With PBEsol, we obtain for CsKPbF6 (P312) a shear modulus (Hill average) of 6.27 GPa, a Young's modulus (Hill average) of 16.58 GPa, an elastic constant C11 of 31.33 GPa, an elastic constant C12 of 19.20 GPa and an elastic constant C13 of 10.69 GPa. Calculations on tetragonal Cs2O2Zn (I4/mmm, #139) with HSE06 yield a calculated smallest direct gap of 3.485 eV.